Simulation summary

When an atomically thin sheet of orthorhombic InVSe4 in Pmn21 (1 layer) is calculated with vdW-DF-C09 (remark: doubtful), the WF is 5.49 eV.

When the (111) surface of HfRh3 in Pm-3m (9.0 Å film) is calculated with DFT (PBEsol), the WF is 4.72 eV.